Simulation summary

With harmonic transition-state theory on rev-vdW-DF2, we obtain for SiCl$_3$N(C(CH$_3$)(NCH(CH$_3$)$_2$))(CH(CH$_3$)$_2$)* → iPr-amd* + SiCl$_3$* on the Si-terminated NiSi$_2$(111) surface (iPr-amd: N,N'-diisopropylacetamidinate) (remark: this method missed its lab check on barriers; the saddle is mainly another motion than the bond's breaking) a log10 of the site-normalized backward rate constant in s⁻¹ at unit coverages, 300 °C of -6.7 and a log10 of the reactive uptake coefficient per gas-surface collision at T = 300 °C of -11.0.
Calculations on Pt on In's site in ZnInGaO4 (space group R3m) (ordered model, charge +1, no free-carrier scattering, 1e20 defects/cm³) with HSE06 (partly with r²SCAN force constants) + T-matrix and Boltzmann transport (remark: the same calculation in r2SCAN missed its lab check on dopants that give free carriers; the defect's scattering is probably a little low; the real, disordered material conducts heat much less well) yield a mean defect-induced phonon scattering rate at 0.5 THz of 0.014 ns⁻¹, a mean defect-induced phonon scattering rate at 1 THz of 0.19 ns⁻¹, a mean defect-induced phonon scattering rate at 1.5 THz of 0.94 ns⁻¹, a mean defect-induced phonon scattering rate at 2 THz of 2.9 ns⁻¹, a mean defect-induced phonon scattering rate at 3 THz of 48 ns⁻¹ and a mean defect-induced phonon scattering rate at 4 THz of 36 ns⁻¹.
Calculations on LiIrAl2 (space group Fm-3m) (r2SCAN structure) with LAK + Boltzmann transport with a constant mean free path (remark: not checked against measurements) yield an orbital contribution to the transverse MR ratio (3-axis avg., B·λ = 100 T·nm) of 0.42 %, an orbital contribution to the transverse MR ratio (3-axis avg., B·λ = 1000 T·nm) of 16 %, a longitudinal orbital MR ratio [ρ(B) − ρ(0)]/ρ(0) at Bℓ = 100 T nm, three-axis mean of 0.29 % and a longitudinal orbital MR ratio [ρ(B) − ρ(0)]/ρ(0) at Bℓ = 1000 T nm, three-axis mean of 11 %.
With HISS, we obtain for chlorine incorporated in place of oxygen in an amorphous In-Ga-O network (In-to-Ga ratio of 3 to 1) (at the oxygen site with four indium nearest neighbours at 2.15, 2.16, 2.17 and 2.21 Å prior to defect formation) (remark: a learned potential made the glass; not checked against measurements; one site in one model) a reaction energy ΔE for V_O (charge 0) + ½Cl$_2$ → filled site (charge +1) with E$_F$ at the conduction band minimum (negative if favourable) of -1.51 eV and a reaction energy ΔE for V_O (charge +2) + ½Cl$_2$ → filled site (charge +1) with E$_F$ at the conduction band minimum (negative if favourable) of -2.13 eV.
Calculations on the reaction Mo((CH3)3CN)2(N(CH3)2)2* → Mo((CH3)3CN)(N(CH3)2)2* + (CH3)3CN* on Mo(110) with harmonic transition-state theory on optB88-vdW//rev-vdW-DF2 (remark: the same calculation in rev-vdW-DF2 missed its lab check on barriers) yield a 200 °C forward rate constant, log10(k/s⁻¹) of 9.0, a 300 °C forward rate constant, log10(k/s⁻¹) of 9.8, a 400 °C forward rate constant, log10(k/s⁻¹) of 10.4, a log10 of the site-normalized backward rate constant in s⁻¹ at unit coverages, 300 °C of -6.4 and a log10 of the reactive uptake coefficient per gas-surface collision at T = 300 °C of 0.0.
Calculations on gaseous GeMe(NMe2) (name: (dimethylamido)(methyl)germanium) with ωB97M-V without VV10//ωB97X-D3(BJ) yield a total dipole moment of 1.23 D.
With HSE06, we obtain for V_N near the interface of coherently strained Al$_{0.25}$Ga$_{0.75}$N on GaN(0001) (interface 1: Ga-polar GaN(0001) against Al$_{0.25}$Ga$_{0.75}$N, site 4.2 Å into GaN with 4 Ga neighbours) (remark: one site in one model) an integrated spin density in charge state -1 of 0.00 μ_B and a minimum Ga–Ga distance across the vacancy (q = -1) of 2.67 angstrom.
With a mean-field microkinetic model on rev-vdW-DF2 (worse than guessing on published processes), we obtain for RhSi thermal ALD with sequential Rh(CH$_2$CHCH$_2$)$_3$ and SiH$_3$CH$_3$ pulses on Si-terminated RhSi(011) (MnP-type cell with b < a < c) (doses: 10 Pa for 2 s then 100 Pa for 10 s, with 5 s purges) (remark: this model missed its lab check; growth from the precursor alone may be false; the precursor already loosens a ligand as it lands; the model has no sink for the precursor's carbon, so any that stays limits growth; no sign that the precursor is stable; rests on which adsorbates are assumed to crowd each other; the precursor may go on decomposing, so the real window may end far lower; the film may be impure) an upper temperature limit of the ALD window (scanned from 50 to 400 °C) of 300 °C.
With HSE06 ΔSCF on r²SCAN+rVV10 geometries, we obtain for a C atom (in C12H30HfN3; bonded to 2 H, N and C; one of 5 alike) of the adsorbed product of the step O-H* + Hf(NEt2)4 → O-Hf(NEt2)3* + HNEt2 on hydroxyl-covered monoclinic HfO$_2$($\bar{1}$11) with OH densities of 2.3 nm⁻² (terminal) and 2.3 nm⁻² (bridging) (adsorption density 0.76 nm⁻²) (remark: not checked against measurements; the product may have lower forms) a core-level C 1s binding-energy shift (relative to C bonded to 2 H, N and C in gaseous Hf(NEt2)4) of -0.05 eV.
Calculations on the reaction Ni(CH2CHCH2)(Cp)* + H* → Ni(Cp)* + CH3CHCH2* on Ni-terminated δ-Ni2Si(100) (axes b < a < c) with rev-vdW-DF2 (remark: this method puts whole depositions too far uphill) yield a ΔE of reaction with adsorbates at infinite separation of -0.62 eV.
With r²SCAN+rVV10, we obtain for TiCl4 adsorbed on TiN(111), with a full layer of F in the places of the next N (coverage 1.08 per nm², intact) (remark: an idealized termination) an adsorbate net charge from Bader analysis of -0.06 e and a change in surface work function due to the adsorbate of 0.44 eV.
Calculations on the reaction OH* + nPrCOOH → C4H7O2* + H2O (nPrCOOH = butanoic acid) on amorphous Al$_2$O$_3$ film surface with an areal OH density of 7.2/nm² (simulation cell cross-section 1.11 nm²) with HSE06-D3(BJ)//r²SCAN+rVV10 (remark: not checked against measurements; one patch of a glass that a learned potential made; the slab has a lower form) yield a reaction energy to the adsorbed products, relative to the separated reactants of -1.07 eV and a ΔE, separated reactants → separated products, annealed surface of -0.92 eV.